First-principles data

- NbNi2 (Cmcm): MACE-MPA-0 (machine-learned potential) K_0 168 GPa